Simulation summary

According to DFT (r2SCAN), cubic N4ScZr3 in Pm-3m has a formation energy per atom of -2.02 eV per atom. According to DFT (r2SCAN), Sc2CoCuSn2 in P3m1 has a formation energy per atom of -0.50 eV per atom. According to hybrid DFT (HSE06), monoclinic Ba2O6PbTe in C2/m has a formation energy per atom of -1.92 eV per atom. At the rev-vdW-DF2 level, orthorhombic AuBiNa2 in Cmcm shows a formation energy per atom of -0.37 eV per atom. At the PBE0 level, orthorhombic Hf2O7Sr3 in Ccce shows a formation energy per atom of -3.35 eV per atom. At the DFT (r2SCAN) level, trigonal GeIO6Rb in P312 shows a formation energy per atom of -1.15 eV per atom. According to hybrid DFT (HSE06), monoclinic CdS4Sb2 in C2/m has a formation energy per atom of -0.39 eV per atom. At the DFT (r2SCAN) level, tetragonal LaMn4Si4Y3 in P4mm shows a formation energy per atom of -0.65 eV per atom. At the DFT (r2SCAN) level, monoclinic Ge2KPt2 in C2/c shows a formation energy per atom of -0.53 eV per atom. At the DFT (r2SCAN) level, NaTl-type CdLi in Fd-3m shows a formation energy per atom of -0.26 eV per atom. According to DFT (r2SCAN), hexagonal Cu4GeSn in P-6m2 has a formation energy per atom of 0.21 eV per atom. According to DFT (r2SCAN), Sc3Ir in Pnma has a formation energy per atom of -0.67 eV per atom. At the DFT (r2SCAN) level, hexagonal BCLi in P63/mmc shows a formation energy per atom of -0.44 eV per atom. At the r2SCAN+D4 level, monoclinic I2O5Sb4 in P21/c shows a formation energy per atom of -1.19 eV per atom. At the r2SCAN+rVV10 level, hexagonal N6W5 in P63/mcm shows a formation energy per atom of -0.58 eV per atom. At the DFT (r2SCAN) level, orthorhombic Fe5Ga3 in Cmmm shows a formation energy per atom of -0.09 eV per atom.